Computed values

Crystal & Theory & Work of separation [J/m²] & Shortest distance across [Å] & Interface dipole [eV] \\
\hline
SrHfO3(101) on LaAsTe(001) & r2SCAN+rVV10 & 1.36 & 2.59 & -1.21 \\
YN(100) on SnTe(100) & r2SCAN+rVV10 & 0.757 & 2.25 & -1.25 \\